DFT results

Mo(CH2CHCHCH2)3* → Mo(CH2CHCHCH2)2(CH2CHCCH2)* + H* on Mo(110) precovered with 9.1 CO/nm², 1.75 nm² cell by r2SCAN+rVV10//rev-vdW-DF2 (remark: the same calculation in rev-vdW-DF2 missed its lab check on clean surfaces' barriers; the program warned about an electronic state; includes a transfer of charge that depends on the cell, and is probably overstated) => activation energy from the adsorbed reactant 0.94 eV
reaction Ru(tmm)(CO)3* → Ru(CH2C(CH)CH2)(CO)3* + H* on Ru(10-15) precovered with 11.8 H per nm², 1.69 nm² cell, tmm: trimethylenemethane by r2SCAN+rVV10//rev-vdW-DF2 (remark: the same calculation in rev-vdW-DF2 missed its lab check on clean surfaces' barriers; a ligand is bound by another atom than usual) => activation energy from the adsorbed reactant 1.14 eV
elementary step CH3C(O)2CHC(C)O* + * → CH3C(O)O* + CHC(C)O* on Ir(100) by RPBE//rev-vdW-DF2 => activation energy from the adsorbed reactant 0.70 eV
the reaction CH3CH2I* → CH3CHI* + H* on Rh(111) precovered with 3.0 PF3 per nm², 1.01 nm² cell by optB88-vdW//rev-vdW-DF2 (remark: the same calculation in rev-vdW-DF2 missed its lab check on clean surfaces' barriers; the barrier may be too high, as the path starts above the reactants' lowest state; only an estimate, as no saddle converged; a reactant or product has no intact minimum; further bonds break past the saddle) => activation energy from the adsorbed reactant 0.93 eV
reaction Al(CH3)2Cl* → Al(CH3)2* + Cl* on Al-terminated θ-CuAl2(001) precovered with 8.2 Cl per nm², 1.46 nm² cell by r2SCAN+rVV10//rev-vdW-DF2 (remark: the same calculation in rev-vdW-DF2 missed its lab check on clean surfaces' barriers; the surface itself rearranges; the layer rearranges into a higher form than its reference, and a lower one may exist; only an estimate, as no saddle converged) => activation energy from the adsorbed reactant 1.53 eV, apparent activation barrier, referenced to the gas-phase reactant 1.10 eV
elementary step CH3Cl* → CH3* + Cl* at the Al/Ru-terminated (110) surface of RuAl by rev-vdW-DF2 (remark: this method missed its lab check) => activation energy from the adsorbed reactant 0.80 eV, apparent activation barrier, referenced to the gas-phase reactant 0.11 eV
the reaction HfBr* → Hf* + Br* on Hf/N-terminated HfN(100) by RPBE//rev-vdW-DF2 => activation energy from the adsorbed reactant 0.65 eV
surface reaction CH3NCHC(CH2)OH_ads → CH3NCHC(CH2)O_ads + H_ads on NiSi(010) terminated by both Ni and Si atoms (axis convention b < a < c) by r2SCAN+rVV10//rev-vdW-DF2 (remark: the same calculation in rev-vdW-DF2 missed its lab check) => activation energy from the adsorbed reactant 0.32 eV, apparent activation barrier, referenced to the gas-phase reactant -2.91 eV